rVV10 run on niobia (Nb2O5) (Pmmn, No. 59) finished: harmonic average of the effective mass of holes over crystal directions = 2.217 m₀
DFT-r2SCAN run on BiY3C6N12 (R3, No. 146) finished: harmonic average of the effective mass of holes over crystal directions = 3.444 m₀, energy of mixing ΔE_mix (reference states: Y2C3N6 and Bi2C3N6, both in space group R-3c) = -0.578 meV per atom
rVV10 run on Sc4SeS3Te2 (Cm) (remark: doubtful: the gap is so narrow that the bands may be inverted) finished: harmonic average of the effective mass of holes over crystal directions = 0.454 m₀
DFT-r2SCAN run on Al3As2Sb (Pmn2_1, No. 31) finished: harmonic average of the effective mass of holes over crystal directions = 0.311 m₀